DFT results

[DFT-r2SCAN] Pr2SnSi2Se8 (Cc, monoclinic): formation energy = -1.17 eV per atom
[r²SCAN+rVV10] HgBiAs (P3m1, trigonal): formation energy = 0.05 eV per atom
[r²SCAN+U] SrCuO2 (Cmcm, orthorhombic): formation energy = -1.99 eV per atom
[r²SCAN+rVV10] AgIn3As2S2 (P-4m2, tetragonal): formation energy = -0.43 eV per atom